Formula  Symmetry  System  Theory  Mean density of states in a window of roughly ±0.4 eV centred on EF [states/eV per atom]
Pt3Te8  R-3  neutral missing tellurium atom (2-fold site), calculated in a cell of 33 atoms  optB88-vdW  0.504
CoLaBN  P4/nmm  aluminum on the boron site, 1 out of 8  DFT (r2SCAN)  0.290
tungsten diboride  C2/m  -  r²SCAN-L  0.281
hexagonal tungsten carbide  -  -  vdW-DF-cx  0.168